Simulation summary

1. β-Si3N4 in P63/m, Ge on Si's site next to a vacancy of N, charge -2, spin 1/2, on the N site with 3 Si at a mean 1.74 Å, about Cs symmetry, nucleus: N with 3 Si at 1.71 to 1.78 Å, 3.78 Å from the atom with the most spin, mean of 2 alike: PBEsol on HSE06 geometries isotropic ¹⁴N hyperfine coupling a 12.7 MHz, axial ¹⁴N hyperfine coupling b (A∥ = a + 2b) 1.46 MHz, quadrupole coupling eQVzz/h of ¹⁴N -2.04 MHz, net spin on the atom (in its Voronoi cell) 0.037 electrons
2. wurtzite AlN in P63mc, Mg on Al's site, charge 0, spin 1/2, about C3v symmetry, nucleus: N with 4 Al at 1.89 to 1.90 Å, 2.9 Å from the atom with the most spin, mean of 3 alike: r2SCAN on HSE06 geometries (remark: in a test radical the isotropic part was over 25% off the all-electron value) isotropic ¹⁴N hyperfine coupling a 3.69 MHz, axial ¹⁴N hyperfine coupling b (A∥ = a + 2b) 3.24 MHz
3. wurtzite GaN in P63mc, Fe on Ga's site next to a vacancy of N, charge 0, spin 2, about Cs symmetry, nucleus: N with 3 Ga at 1.92 to 1.95 Å and 1 Fe at 1.99 Å, 1.99 Å from the atom with the most spin: PBEsol on HSE06 geometries isotropic ¹⁴N hyperfine coupling a 3.01 MHz, axial ¹⁴N hyperfine coupling b (A∥ = a + 2b) 0.66 MHz, quadrupole coupling eQVzz/h of ¹⁴N -0.73 MHz, net spin on the atom (in its Voronoi cell) 0.137 electrons